Formula, Space group, Case, Theory, Result
SrPdRhO6, P312, -, r2SCAN and HSE06, electronic part of the relative permittivity (ε_el) 10.6; ionic part of the relative permittivity 8.52; refractive index n 3.25; optical anisotropy Δn 1.475; reflectivity below the band gap 0.281; α_el 22.6 Å³ per formula unit
Al6CoGe2, "P-62m, hexagonal", -, r2SCAN, median phonon energy weighted by contribution to the resistivity at 77 K 13 meV
Mn2Ge, P63/mmc, "Mn 2p core level, reference: ferromagnetic MnP, in space group 62", r2SCAN, binding energy with respect to E_F 638.58 eV; core-level shift -0.12 eV; core-level binding energy shift due to initial-state effects -0.43 eV; relaxation contribution to the binding energy shift 0.31 eV
LiMoS2, "P-1, triclinic", conduction electrons, HSE06+SOC, "Seebeck coefficient (1e+18 cm⁻³ doping, 300 K) -609 μV/K; Seebeck coefficient (1e+19 cm⁻³ doping, 300 K) -412 μV/K; Seebeck coefficient (1e+20 cm⁻³ doping, 300 K) -222 μV/K; Seebeck coefficient (1e+21 cm⁻³ doping, 300 K) -87 μV/K"